{"formula": "NiAs-type titanium(II) telluride", "xc": "r²SCAN+rVV10", "formation enthalpy [eV atom⁻¹]": -0.7}
{"formula": "Be1 O6 V2", "sg": "C2", "xc": "r²SCAN+rVV10", "formation enthalpy [eV atom⁻¹]": -2.6}